* wurtzite aluminum nitride [No. 186], complex of Al-site Mg and H in an interstitial position (Mg_Al–H_i), charge -1, spin 1/2, about Cs symmetry, nucleus: Al with 4 N at 1.84 to 1.91 Å, 3.9 Å from the atom with the most spin, mean of 2 alike: HSE06 (remark: this charge is never the stable one) ²⁷Al nuclear quadrupole coupling constant (NQCC) -3.81 MHz, electric field gradient asymmetry parameter 0.60, local spin population from Voronoi analysis 0.015 electrons, s-orbital spin population in the atom's PAW sphere 0.005 electrons, local p-channel spin population (PAW-sphere projection) 0.008 electrons, N_d↑ − N_d↓ in the atom's PAW sphere 0.002 electrons
* theta-alumina [No. 12], complex of O-site N and a vacant Al site (N_O–Va_Al), charge +1, spin 1/2, on the Al site with 4 O at a mean 1.77 Å and the O site with 3 Al at a mean 1.83 Å, about C1 symmetry, nucleus: Al with 6 O at 1.83 to 2.00 Å, 2.7 Å from the atom with the most spin: DD-PBE0 on HSE06 geometries ²⁷Al nuclear quadrupole coupling constant (NQCC) 3.93 MHz, local spin population from Voronoi analysis 0.014 electrons